Simulation summary

DFT (r2SCAN) run on Mg2AlTi3S8 in R-3m, rhombohedral finished: magnetization M = 0.21 μ_B/atom
DFT (r2SCAN) run on Rb3GdSb2O6 in P-3m1, trigonal finished: magnetization M = 0.58 μ_B/atom